wurtzite ZnTe, Fe incorporated on the Zn sublattice (Fe_Zn), doped with 5.56% iron / PBEsol / total spin moment ms of the cell: 4 μ_B / maximum site-projected spin moment: 3.147 μ_B
RbP2H3O6 (P-1), Si substituting for P (site 2 of 2), 1 in 4 / DD-RSH-CAM / theoretical E_LUMO − E_HOMO: 4.952 eV / total spin moment ms of the cell: 1 μ_B / maximum site-projected spin moment: 0.133 μ_B
Au2 Ba1 Ga2 (I4/mmm) / PBEsol / average DOS within approximately ±0.4 eV of the Fermi level: 0.528 states/eV per atom
CoAl3 (P63/mmc), (0001) surface, 3.7 Å film / MEAM (force field) / surface energy γ: 1.69 J m⁻²
Al1 Ga7 Se5 Te3 (P3m1), Cl incorporated on the Se sublattice (Cl_Se) (site 4 of 5), doped with 6.67% chlorine / DD-r²SCANH / theoretical largest eigenvalue gap in the neighborhood of the Fermi level: 1.056 eV / maximum site-projected spin moment: 0.083 μ_B
avogadrite (KBF4) (Pnma), (100) facet, 8.6 Å thick film / HISS / theoretical band-gap energy: 10.43 eV
As3 Bi1 Se6 (P21/m), (010) facet, 3.8 Å thick film / HISS+SOC / IP: 6.05 eV
V5Mo (C2/m), (100) surface, 11.0 Å film / HISS / average DOS within approximately ±0.2 eV of the Fermi level: 0.748 states/eV per atom
CoPtF6 (P-31c) / AM05 / ΔEf: -1.47 eV atom⁻¹
Cu2 S3 Sn1, (010)-oriented slab, ~11 Å thick, indexed on the ordered crystal's axes, outermost S replaced by Se / r2SCAN / electron affinity χ: 4.46 eV
Al5 As2 Ga1 P4 (P3m1), Zn incorporated on the Al sublattice (Zn_Al) (site 1 of 5), doped with 5% zinc / r2SCAN / lattice parameter a: 3.909 Å / unit-cell edge length c: 19.27 Å / average nearest-neighbor distance at the 4-coordinate dopant site: 2.416 Å / ΔV/V (per-atom volumes): -0.124 %
Mo3 Ta4 W4 (C2/m), (110) facet, 8.9 Å thick film / MGGAC / theoretical band-gap energy: 0.00 eV
Al1 Bi1 Ni2 Ti2 (I-42d), (110) facet, 6.2 Å thick film / PBEsol / surface energy γ: 1.89 J m⁻²
MoFe4 (I4/m), (110) surface, 13.5 Å film / r2SCAN (remark: doubtful) / average distance from each atom to its closest neighbor: 2.486 Å / distance between the top and bottom atomic planes of the slab: 12.86 Å / shortest nearest-neighbor distance: 2.459 Å
Nb1 S1 (P3m1) / HISS / average DOS within approximately ±0.4 eV of the Fermi level: 0.512 states/eV per atom
alpha′-Ag3In (Pm-3m), Ge incorporated on the Ag sublattice (Ge_Ag), 1-in-24 replacement / r2SCAN / average nearest-neighbor distance at the 12-coordinate dopant site: 2.976 Å / ΔV/V (per-atom volumes): 0.560 %